Computed values

Calculations on the reaction GeH4(g) + H* → GeH3* + H2(g) (exchange with a surface group; the molecule's Ge atom gives one of its own H atoms to the leaving group, and takes the surface's) at a surface Si atom that is rebonded to a step on hydrogen-covered silicon (001)-2×1 surface containing rebonded SB steps (4.73 nm² cell) with r2SCAN+rVV10 yield a zero-point vibrational contribution to the activation energy out of the adsorbed precursor state of -0.11 eV, a difference in zero-point energy between the transition state and the separated reactants of -0.09 eV, a ΔZPE_ads before reaction of 0.02 eV and a ZPE correction to the reaction energy, separated reactants → separated products of -0.11 eV.